Compound, Space group, Case, Theory, Remark, Result
IGZO, P2/m, "P replacing O, ordered cation arrangement, at the O site with 2 Ga and 2 Zn nearest neighbours, mean distance 2.03 Å, net magnetization 0 μB in charge state +1 and 1 μB in charge state 0, metastable structure in charge state +1", DFT (r2SCAN), one charge is never the lowest (negative U); this method missed its lab check, (0/1+) donor level above the valence band 1.14 eV; (0/1+) donor level below the conduction band 0.65 eV
amorphous In-Ga-Zn oxide (In:Ga:Zn = 1:1:4), -, "O atom (bonded to 2 In, 1 Ga and 1 Zn; 3.72 Å from the defect) at interstitial H (charge +1; as a hydroxyl; nearest metals Zn at 2.3 Å, Ga at 2.5 Å, Zn at 2.5 Å, In at 2.6 Å and Zn at 2.9 Å)", LAK on r²SCAN geometries, "such values missed their lab check; a learned potential made the glass; includes a lasting rearrangement of the glass; the sign means little, as η is near 1", ¹⁷O quadrupole coupling constant (C_Q) -2.19 MHz